DFT results

When AuVO₃ (#8) is calculated with PBEsol, the mean Au-site bond distance (CN = 4) is 2.557 Å.